BN (F-43m, #216), S_N-Be_B associate | HSE06 | net spin moment (charge 0): 0 μB
CdCON2H4Cl2 (P-1), F on O's site, in equilibrium with the phases into which the crystal would decompose | r²SCAN+rVV10 with HSE06 band edges | formation energy with Fermi level at valence band top (charge +1): -0.83 eV | formation energy with Fermi level at valence band top (charge -1): 5.13 eV
(10-12)-oriented NiAs-type MnSb surface, terminated by Sb over 2 Mn | r2SCAN | moment within spheres of topmost atoms (Mn): 4.19 μB
lanthanum osmium silicide LaOs2Si2 (I4/mmm, #139), (103) slab, terminated by Os over Si | r2SCAN | outer atoms move out from slab middle (Os): -0.20 Å
(102)-oriented ZnYAsO surface (P4/nmm, #129), terminated by ZnO over As | r2SCAN | outer atoms move out from slab middle (Zn): -0.22 Å | outer atoms move out from slab middle (O): -0.10 Å
diamond cubic Si (Fd-3m), Al on Si's site next to Sn on Si's site | HSE06 (remark: Al_Si–Sn_Si(0) may not be converged) | transition level above valence band (0/-1): 0.24 eV | transition level below conduction band (0/-1): 0.90 eV
BeAg2SiSe4 (I-4, #82), H_i center, at the allowed chemical potentials that minimize its formation energy | r²SCAN with HSE06 band edges | formation energy with Fermi level at valence band top (charge +1): 0.67 eV | formation energy with Fermi level at valence band top (charge 0): 2.44 eV | formation energy with Fermi level at valence band top (charge -1): 3.24 eV
tantalum gallium carbide Ta10Ga6C (P-31m, #162), (10-10) slab, terminated by 2 Ga over 2 Ta | r2SCAN | work function: 4.78 eV